Computed values

Formula & System & Theory & Remark & Free-surface segregation energy, ΔE$_{seg}$^FS, relative to substitutional solute in bulk Ru, for the lowest-energy site on either fracture surface (negative = segregation favored) [eV] \\
\hline
Mn atom at the [1-100]-axis symmetric tilt grain boundary on the (11-21) plane of hcp Ru & one segregated atom for every 0.84 nm² of boundary & r²SCAN & not checked against measurements; the host has moments that may be an artifact & -1.19 \\